Q: What does r2SCAN give for carbon on the oxygen site with added fluorine near the interface of a-Al2O3 on a-InGaZnO4 (1.2 Å from interface 1 on the amorphous InGaZnO4 side) (remark: one site in one model; includes a wider rearrangement of the stack; a nearby site is lower; a lower state of another sort isn't counted; not checked against measurements)?
A: The F binding energy at fixed charge state q = +3 (free-atom reference, positive = bound) is 5.52 eV, the energy required to remove the F atom to a free atom, with the Fermi level at the VBM of amorphous InGaZnO4 is 2.35 eV, the binding energy with respect to atomic F (positive = exothermic binding) at E_F = E_V + E_g/2 of amorphous InGaZnO4 is 3.11 eV and the E_b(F) at E_F = E_C of a-InGaZnO4 (vs. free F atom, E_b > 0 means bound) is 3.86 eV.

Q: What does HSE06 give for V_O with added F near the a-SiO2/a-InGaZnO4 interface (0.3 Å from interface 1 on the amorphous SiO2 side) (remark: one site in one model; a nearby site is lower; a lower state of another sort isn't counted; not checked against measurements)?
A: The energy required to remove the F atom to a free atom, with the Fermi level at the VBM of amorphous InGaZnO4 is 3.52 eV, the binding energy with respect to atomic F (positive = exothermic binding) at E_F = E_V + E_g/2 of amorphous InGaZnO4 is 4.84 eV and the E_b(F) at E_F = E_C of a-InGaZnO4 (vs. free F atom, E_b > 0 means bound) is 6.15 eV.

Q: What does HISS give for an As dangling bond (backed by one Al, one Ga and one In) with added F near the interface of Al2O3 on As-terminated In0.5Ga0.5As(001) (within In0.5Ga0.5As at 0.8 Å from interface 2, formed by Al2O3 and the lower In0.5Ga0.5As(001) surface terminated by arsenic) (remark: one site in one model; the carrier is trapped on other atoms nearby; the site was built around H, so may be tight; a lower structure may be missing; a nearby site is lower; a lower state of another sort isn't counted; not checked against measurements)?
A: The F binding energy at fixed charge state q = 0 (free-atom reference, positive = bound) is 3.63 eV.

Task: estimate the HISS result for V_O with added F near the a-HfO2/a-InGa3Zn2O8 interface (0.1 Å from interface 2 on the amorphous HfO2 side) (remark: one site in one model; the defect moves or rebonds away from this site; a lower structure may be missing; not checked against measurements).
Answer: energy required to remove the F atom to a free atom, with the Fermi level at the VBM of amorphous InGa3Zn2O8 0.98 eV, binding energy with respect to atomic F (positive = exothermic binding) at E_F = E_V + E_g/2 of amorphous InGa3Zn2O8 2.88 eV and E_b(F) at E_F = E_C of a-InGa3Zn2O8 (vs. free F atom, E_b > 0 means bound) 4.79 eV

Q: What does HISS give for V_O with added F near the a-Al2O3/a-InGaZn4O7 interface (2.2 Å from interface 1 on the amorphous InGaZn4O7 side) (remark: one site in one model; a lower structure may be missing; not checked against measurements)?
A: The energy required to remove the F atom to a free atom, with the Fermi level at the VBM of amorphous InGaZn4O7 is 3.49 eV and the binding energy with respect to atomic F (positive = exothermic binding) at E_F = E_V + E_g/2 of amorphous InGaZn4O7 is 5.18 eV.

Q: What does r2SCAN give for an O vacancy with added F near the interface of amorphous HfO2 on amorphous InGaZnO4 (5.7 Å into the amorphous HfO2 from interface 1) (remark: one site in one model; a lower structure may be missing; not checked against measurements)?
A: The energy required to remove the F atom to a free atom, with the Fermi level at the VBM of amorphous InGaZnO4 is 3.20 eV, the binding energy with respect to atomic F (positive = exothermic binding) at E_F = E_V + E_g/2 of amorphous InGaZnO4 is 3.96 eV and the E_b(F) at E_F = E_C of a-InGaZnO4 (vs. free F atom, E_b > 0 means bound) is 4.71 eV.

Task: estimate the HSE06 result for V_O with added F near the a-HfO2/a-InGaZn4O7 interface (0.2 Å from interface 1 on the amorphous HfO2 side) (remark: one site in one model; the defect moves or rebonds away from this site; a lower structure may be missing; not checked against measurements).
Answer: energy required to remove the F atom to a free atom, with the Fermi level at the VBM of amorphous InGaZn4O7 0.70 eV, binding energy with respect to atomic F (positive = exothermic binding) at E_F = E_V + E_g/2 of amorphous InGaZn4O7 1.94 eV and E_b(F) at E_F = E_C of a-InGaZn4O7 (vs. free F atom, E_b > 0 means bound) 3.17 eV

Task: estimate the r2SCAN result for a Si dangling bond (backed by three Si) with added F near the interface of nitrided SiO2 on Si(001) (1.4 Å into the Si from interface 1) (remark: one site in one model; the site was built around H, so may be tight; a lower structure may be missing; not checked against measurements).
Answer: F binding energy at fixed charge state q = 0 (free-atom reference, positive = bound) 5.73 eV, F detachment energy to a free atom (electron chemical potential at the Si valence band top, positive if bound) 5.73 eV, dissociation energy to release a free F atom with the Fermi level at midgap of Si (positive if bound) 5.73 eV and E_b vs. free F atom (E_F = E_C of Si, positive if bound) 5.53 eV